Simulation summary

Q: What does rev-vdW-DF2//r2SCAN+rVV10 give for the reaction N-H* + HfCl4 → N-HfCl3* + HCl at a full inhibitor layer of trichloro(propyl)silane (bound by Si(nPr)Cl3 + H* → SiC3H7Cl2* + HCl; 2.6 per nm²) on a-Si3N4 with 4.3 NH2/nm² and 4.3 NH/nm² (1.16 nm² of surface per supercell) (remark: not checked against measurements; its edge-sharing tetrahedra may be unusually reactive; one patch of a glass that a learned potential made; the slab has a lower form)?
A: The reaction energy (from the separated reactants to the adsorbed products) is 0.67 eV and the reaction energy (from the separated reactants to the separated products) is 0.90 eV.